r2SCAN+rVV10 run on rock-salt PbS, Si dopant on a S site (remark: this charge state isn't settled) finished: Bader charge of the Si atom (defect charge +2) = 0.33 e, Bader charge of the Si atom (defect charge -1) = -0.71 e, Bader charge of the Si atom (defect charge -2) = -0.82 e
r²SCAN run on GaAl3P4 [P-43m], interstitial Si, an ordered alloy (remark: the guest may have taken a host atom's site) finished: Bader charge of the Si atom (defect charge +4) = 2.01 e